When Fe3Se [#63] is calculated with r²SCAN+rVV10, the calculated band-gap energy is 0.00 eV.
We ran TPSS on HfAu2 [#139] (at the lattice parameters of TiAu2) and found that its calculated band-gap energy is 0.00 eV.
We ran DFT-HSE06 on V2WRh [#123] (at the lattice parameters of Ti2WRh) and found that its calculated band-gap energy is 0.00 eV.
We ran WC on Ru2AlSn [P4/mmm] and found that its calculated band-gap energy is 0.00 eV.